Task: estimate the r2SCAN+rVV10//rev-vdW-DF2 result for MoO₂F₂* dissociation to MoO₂F* + F* on B/Mo(110) with 23.2 B atoms/nm² (1.12 nm² cell) (remark: the same calculation in rev-vdW-DF2 missed its lab check on clean surfaces' barriers).
Answer: activation energy from the adsorbed reactant 0.25 eV and transition-state energy relative to the gas-phase reactant -0.22 eV

Q: What does RPBE//rev-vdW-DF2 give for the reaction Al(Me-amd)(CH3)* → Al(Me-amd)* + CH3* on Ru(10-11) (Me-amd: N,N'-dimethylacetamidinate)?
A: The activation energy from the adsorbed reactant is 0.87 eV.